DFT results

Calculations on the B(Si)–Mg(Si) center in 4H-SiC (4H polytype, charge -1, spin 1, on the quasi-cubic site of Si and the quasi-cubic site of Si, about C1 symmetry, nucleus: Mg with 4 C at 2.08 to 2.16 Å, part of the defect, 2.16 Å from the atom with the most spin) with r²SCAN on HSE06 geometries (remark: the ground state is unsure; the isotropic part lacks core polarization) yield a ²⁵Mg isotropic hyperfine coupling constant of 1.25 MHz and a ²⁵Mg axial hyperfine parameter b (A∥ = a + 2b) of 1.65 MHz.
Calculations on the B(Mg)–Li(Mg) center in periclase (MgO) (charge +1, spin 1/2, about Cs symmetry, nucleus: Mg with 6 O at 2.00 to 2.20 Å, 2.2 Å from the atom with the most spin) with DD-PBE0 on HSE06 geometries (remark: HSE06, which gave the structure, may spread the hole too far; the isotropic part lacks core polarization) yield a ²⁵Mg isotropic hyperfine coupling constant of 5.77 MHz and a ²⁵Mg axial hyperfine parameter b (A∥ = a + 2b) of -0.96 MHz.
Calculations on Mg on Hf's site next to interstitial Cu in monoclinic HfO2 (space group P21/c) (charge +2, spin 1/2, about C1 symmetry, nucleus: Mg with 7 O at 2.02 to 2.44 Å and 1 Cu at 2.49 Å, part of the defect, 2.15 Å from the atom with the most spin) with DD-PBE0 on HSE06 geometries (remark: the isotropic part lacks core polarization) yield a ²⁵Mg isotropic hyperfine coupling constant of 2.05 MHz and a ²⁵Mg axial hyperfine parameter b (A∥ = a + 2b) of -0.31 MHz.
Calculations on the C(O)–Mg(Ga) center in β-Ga₂O₃ (space group C2/m) (charge 0, spin 1/2, on the O site with 3 Ga at a mean 1.91 Å and the Ga site with 6 O at a mean 2.00 Å, about C1 symmetry, nucleus: Mg with 5 O at 1.98 to 2.10 Å, part of the defect, 2.74 Å from the atom with the most spin) with PBEsol on HSE06 geometries (remark: the isotropic part lacks core polarization) yield a ²⁵Mg isotropic hyperfine coupling constant of -4.44 MHz and a ²⁵Mg axial hyperfine parameter b (A∥ = a + 2b) of -0.68 MHz.